DFT-PBEsol predicts that Mg5NiIn (P4/mmm) has a density of electronic states g(E) within roughly 0.2 eV on either side of the Fermi level of 0.397 states/eV per atom.
DFT-r2SCAN gives Ir2NiCu2Al5 (Cm) (+1.5% biaxial strain in the (010) plane) a density of electronic states g(E) within roughly 0.2 eV on either side of the Fermi level of 0.365 states/eV per atom, an E(ε) − E(0) of 4.868 meV/atom and an average in-plane stress (σxx + σyy)/2 (tensile > 0) of 3.550 GPa.
DFT-HSE06 predicts that Mg4CuGa (I422, no. 97) (biaxially strained by +2.4% in the (110) plane) has a density of electronic states g(E) within roughly 0.2 eV on either side of the Fermi level of 0.290 states/eV per atom.
DFT-HSE06 gives BaPdPb3 (I4mm) (remark: doubtful) a density of electronic states g(E) within roughly 0.2 eV on either side of the Fermi level of 0.316 states/eV per atom.
DFT-r2SCAN gives Ca2Sn4BiSb3 (Pm, no. 6) (P = 4 GPa) (remark: doubtful) a density of electronic states g(E) within roughly 0.2 eV on either side of the Fermi level of 0.337 states/eV per atom.
rVV10 predicts that 1T-niobium ditelluride (P-3m1, no. 164) (-0.8% strain applied along the [11-20] axis) has a density of electronic states g(E) within roughly 0.2 eV on either side of the Fermi level of 0.704 states/eV per atom, a mean Fermi speed of 4.182 10⁵ m/s, an E(ε) − E(0) of 0.441 meV/atom and a tension-positive uniaxial stress of -0.635 GPa.
v2-sregTM gives Co2CuAl3 (P3m1, no. 156) a density of electronic states g(E) within roughly 0.2 eV on either side of the Fermi level of 0.594 states/eV per atom, a spin polarization ratio near the Fermi energy of -47.16 % and a highest spin magnetic moment among all atomic sites of 1.836 μB.
PBEsol+U predicts that SmFeSn (P4/nmm, no. 129) has a density of electronic states g(E) within roughly 0.2 eV on either side of the Fermi level of 1.139 states/eV per atom, a spin polarization ratio near the Fermi energy of -28.62 % and a highest spin magnetic moment among all atomic sites of 5.705 μB.